Q: What does PBEsol give for delafossite CuYO2 (R-3m)?
A: The volume is 15.1 Å³/atom.